NaLiAu2Pb2Te4 (P2, No. 3) | N12 (remark: doubtful: it includes the strain energy of another functional's geometry) | NaAuPbTe2–LiAuPbTe2 mixing energy (P2/c endmembers as reference): 2.241 meV atom⁻¹